Calculated properties

Task: estimate the PBE, from the Fermi surface result for rhombohedral lanthanum rhodium iodide La2RhI2 (R-3m).
Answer: average Drude plasma frequency 2.03 eV

Task: estimate the r2SCAN, from the Fermi surface result for tetragonal scandium iron rhodium boride Sc2FeRh5B2 (P4/mbm).
Answer: average Drude plasma frequency 2.55 eV

Task: estimate the r2SCAN, from the Fermi surface result for tetragonal cerium silicide CeSi2 (I41/amd).
Answer: average Drude plasma frequency 4.40 eV

Q: What does r2SCAN, from the Fermi surface give for monoclinic lanthanum tin silicide La3Sn2Si (C2/m)?
A: The average Drude plasma frequency is 1.91 eV.

Task: estimate the r2SCAN+rVV10, from the Fermi surface result for tetragonal rubidium lutetium silver telluride RbLuAgTe4 (P4/nmm).
Answer: average Drude plasma frequency 4.66 eV

Q: What does PBE, from the Fermi surface give for ScTi3S6 (P1)?
A: The average Drude plasma frequency is 2.30 eV.

Q: What does r2SCAN, from the Fermi surface give for orthorhombic zirconium osmium phosphide ZrOsP (Pnma)?
A: The average Drude plasma frequency is 2.98 eV.

Task: estimate the PBEsol, from the Fermi surface result for trigonal scandium tantalum nitride Sc4Ta3N5 (P-3m1).
Answer: average Drude plasma frequency 2.86 eV

Task: estimate the r2SCAN, from the Fermi surface result for monoclinic nickel vanadium sulfide Ni3VS4 (C2/m).
Answer: average Drude plasma frequency 0.95 eV

Task: estimate the r2SCAN, from the Fermi surface result for orthorhombic gadolinium palladium boride GdPd7B2 (C222).
Answer: average Drude plasma frequency 3.00 eV

Task: estimate the r2SCAN, from the Fermi surface result for rhombohedral Sn-Bi compound SnBi2 (R3m).
Answer: average Drude plasma frequency 1.07 eV

Task: estimate the r2SCAN, from the Fermi surface result for cubic Hf-Rh-Sn compound HfRhSn (F-43m).
Answer: average Drude plasma frequency 3.92 eV

Task: estimate the r2SCAN, from the Fermi surface result for TbPd6Au (Fm-3m).
Answer: average Drude plasma frequency 4.67 eV

Task: estimate the r2SCAN, from the Fermi surface result for Co3GeSi2 (P212121).
Answer: average Drude plasma frequency 0.89 eV

Task: estimate the r2SCAN, from the Fermi surface result for cubic sodium copper cobalt oxide NaCu3Co4O12 (Im-3).
Answer: average Drude plasma frequency 1.60 eV

Task: estimate the r2SCAN, from the Fermi surface result for monoclinic barium lead bismuth oxide Ba2Pb2BiO8 (C2/m).
Answer: average Drude plasma frequency 1.32 eV